Within r2SCAN with a full core hole, an O atom (neighbours Zn at 2.03 Å (which has 4 O), In at 2.16 Å (5 O), In at 2.17 Å (6 O), In at 2.31 Å (5 O)) in non-crystalline InGaZnO4 formed by cooling at 3 kelvin per picosecond (quenched structure 7, no defects, broadening of 1 eV, energy axis shifted so the ZnO peak matches experiment) (remark: such values missed their lab check; a learned potential made the glass) is found to have a leading-edge position of the O K-edge XAS at σ_abs = 0.25 Mb of 531.79 eV, an absorption-weighted mean photon energy ⟨E⟩ at the O K edge from 528 to 548 eV of 538.15 eV and an E_peak of the O K-edge absorption (single peak) of 533.1 eV.